Within PBEsol ΔSCF on r2SCAN geometries, a H interstitial next to a Ti dopant on a Hf site in monoclinic HfO₂ in P2₁/c (charge +1, atom: O with 1 H at 0.98 Å, 1 Ti at 2.13 Å and 2 Hf at 2.21 to 2.27 Å, 1.0 Å from the defect) (remark: such values missed their lab check) is found to have an O 1s binding energy shift with respect to the corresponding site in the pristine bulk of 2.07 eV and an O 1s XPS chemical shift vs. the mean of all oxygen sites in the defect-free crystal of 1.84 eV. An O atom (bonded to 4 Hf at 2.07 to 2.30 Å; 2.1 Å from the defect's centre; 5.2 Å into the monoclinic HfO2 from the interface) at interstitial H (charge -1; 4.5 Å into the monoclinic HfO2 from the interface) in a stack of monoclinic HfO₂(001) film on an amorphous SiO₂ substrate was studied in PBEsol ΔSCF on HSE06 geometries (remark: atoms' shifts narrowly missed their lab check; one small model of the interface), where its O 1s XPS peak shift on the binding-energy scale, measured from the mean position inside the defect-free monoclinic-phase HfO₂ equals -0.24 eV, its O 1s ΔBE, initial-state part (ref. mean line inside defect-free m-HfO₂) equals -0.23 eV and its total minus initial-state O 1s binding-energy shift, both referenced to the average inside monoclinic HfO₂ without the defect equals -0.01 eV. An O atom (of a hydroxyl; neighbours Zn at 1.94 Å (which has 4 O), Zn at 2.11 Å (4 O), In at 2.30 Å (6 O); H at 0.975 Å; 0.98 Å from the defect) at interstitial H (charge +1; as a hydroxyl; nearest metals Zn at 2.3 Å, Zn at 2.5 Å, Zn at 2.5 Å, In at 2.6 Å and In at 2.7 Å) in non-crystalline In–Ga–Zn oxide with [In]:[Ga]:[Zn] = 3:1:2 was studied in HSE06 ΔSCF on r2SCAN geometries (remark: a learned potential made the glass; without the cell's charged background, about 0.2 eV higher per unit of positive charge), where its ΔBE(O 1s) relative to the O mean in the defect-free film equals 2.00 eV. Within LAK ΔSCF on r2SCAN geometries, a hydroxyl's O at interstitial H (charge +1) in amorphous indium zinc oxide with an atomic In:Zn ratio of 1:1 (remark: a learned potential made the glass; without the cell's charged background, about 0.2 eV higher per unit of positive charge; some sites aren't minima in HSE06; most sites include a lasting rearrangement of the glass) is found to have an average O 1s chemical shift from the mean oxygen binding energy in the defect-free film (15 sites) of 1.64 eV, an O 1s BE shift vs. the defect-free film's O mean (lowest of 15 sites) of 0.75 eV, a highest O 1s core-level shift among 15 sites, relative to the mean O 1s binding energy of the defect-free film of 2.34 eV, an average O 1s binding energy of the 5 sites bonded to 2 In and 1 Zn minus the average for O in the defect-free film of 1.50 eV, an O 1s ⟨ΔE_b⟩ over the 4 sites with bonds to 3 In (zero at the mean O binding energy of the film without defects) of 1.75 eV and an average O 1s binding energy of the 3 sites bonded to 1 In and 2 Zn minus the average for O in the defect-free film of 1.93 eV. An O atom (neighbours Ga at 1.81 Å (which has 4 O), Zn at 1.93 Å (4 O), Zn at 1.95 Å (4 O)) in low-density amorphous InGaZnO₄ (5.24 g/cm³) (quenched sample no. 5, free of defects) was studied in LAK ΔSCF on r2SCAN geometries (remark: not checked against measurements; a learned potential made the glass), where its ΔBE(O 1s) relative to the O mean in the defect-free film equals -0.63 eV. Within r2SCAN ΔSCF on HSE06+D3(BJ) geometries, an O atom (bonded to 1 H at 0.95 Å and 1 Al at 1.72 Å with an angle of 125°; 0.9 Å into the amorphous Al2O3 from the interface) in a stack of a-Al₂O₃ on monolayer MoS₂ (remark: atoms' shifts narrowly missed their lab check; one small model of the interface) is found to have an E_B − ⟨E_B⟩ for O 1s (average taken inside the amorphous Al₂O₃) of 0.75 eV. Within HSE06 ΔSCF on r2SCAN geometries, a Bi dopant on an In site in c-In₂O₃ (charge +2, on the In site with 6 O at 2.18 Å, atom: O with 1 Bi at 2.12 Å and 3 In at 2.20 to 2.30 Å, 2.1 Å from the defect) (remark: such values missed their lab check) is found to have an O 1s binding energy shift with respect to the pristine bulk of 1.33 eV. Within HSE06 ΔSCF on r2SCAN geometries, an O atom (neighbours Ga at 1.84 Å (which has 4 O), In at 2.17 Å (6 O), In at 2.22 Å (6 O)) in amorphous In-Ga-Zn oxide (In:Ga:Zn = 2:2:1) (defect-free, quenched sample 3) (remark: not checked against measurements; a learned potential made the glass) is found to have a ΔBE(O 1s) relative to the O mean in the defect-free film of -0.19 eV. Within LAK ΔSCF on r2SCAN geometries, an O atom (neighbours Ga at 1.83 Å (which has 4 O), Zn at 1.86 Å (4 O), In at 2.17 Å (6 O); 2.95 Å from the defect) at an O vacancy (charge 0; the missing O was bonded to 2 In and 1 Zn; nearest metals In at 1.6 Å, In at 2.3 Å, Ga at 2.8 Å, Zn at 2.9 Å and Ga at 3.4 Å) in non-crystalline In–Ga–Zn oxide with [In]:[Ga]:[Zn] = 3:2:1 (remark: not checked against measurements; a learned potential made the glass) is found to have a ΔBE(O 1s) relative to the O mean in the defect-free film of 0.00 eV. An O atom (in MoO2; bonded to Mo, and to Zn of the surface; one of 2 alike) of the adsorbed product of the step MoO2Cl* → MoO2* + Cl* (earlier: MoO2Cl2 dissociates at its bond to Cl) on clean wz-ZnO(101̄0) surface (coverage = 0.75/nm2) was studied in PBEsol ΔSCF on r2SCAN+rVV10 geometries (remark: not checked against measurements; the product may have lower forms), where its O 1s core-level shift (CLS) from the line of O bound to Mo in gas-phase MoO₂Cl₂ equals -3.15 eV. An Au dopant on a Si site in alpha-quartz SiO₂ in P3₂21 (charge -1, atom: O with 1 Si at 1.60 Å and 1 Au at 1.95 Å, 1.9 Å from the defect) was studied in PBEsol ΔSCF on r2SCAN geometries (remark: such values missed their lab check), where its O 1s binding energy shift with respect to the pristine bulk equals -2.34 eV. O on C's site next to O on C's site in 4H-SiC in P63mc (4H polytype, charge +2, on the C site with 4 Si at 1.88 to 1.90 Å, atom: O with 3 Si at 1.80 to 1.83 Å, part of the defect) was studied in HSE06 ΔSCF on r2SCAN geometries (remark: such values missed their lab check), where its O 1s core-level binding energy shift relative to substitutional O on the C site in charge state +2 equals -0.60 eV.